Within transition-state theory on r2SCAN+rVV10, the reaction O-H* + Ru(C6H6)(chd) → O-Ru(chd)(C6H6·H)* (Ru(C6H6)(chd) = (benzene)(1,3-cyclohexadiene)ruthenium) on amorphous HfO₂ with 6.7×10¹⁴ OH/cm² (supercell area 1.19 nm², p_gas = 10 Pa) (remark: this method missed its lab check on sticking probabilities; a lower path may exist; one patch of a glass that a learned potential made; the product can fall back, so it assumes a further step that takes 1 s; with estimated vibrations) is found to have a log10(net TOF / s⁻¹) at 150 °C, without competing reactions of -13.4, a log10(net TOF / s⁻¹) at 250 °C, without competing reactions of -13.5, a log10(net TOF / s⁻¹) at 350 °C, without competing reactions of -13.7 and a log10(net TOF / s⁻¹) at 450 °C, without competing reactions of -13.9.